DFT-r2SCAN run on antipolar o-ZrO2 (Pbca) with 6.25% Tm cation substitution compensated by 1.56% vacancies on the O sublattice, fully relaxed Zr30Tm2O63 supercell, one special quasi-random structure (remark: not checked against measurements) finished: shortest cell edge in the pseudocubic setting = 5.059 Å, intermediate pseudocubic lattice constant = 5.124 Å, longest pseudocubic lattice constant = 5.278 Å
DFT-PBEsol run on vacancy-compensated Al-doped Pca2₁ ZrO2, Al on 12.5% of cation sites and vacancies on 3.12% of O sites, Zr28Al4O62 SQS supercell, one configuration, matched to the polar phase's (111) plane at 0% biaxial strain, own lowest-energy orientation (remark: not checked against measurements; the best-oriented polar phase is strongly distorted) finished: shortest cell edge in the pseudocubic setting = 4.994 Å, intermediate pseudocubic lattice constant = 5.070 Å, longest pseudocubic lattice constant = 5.232 Å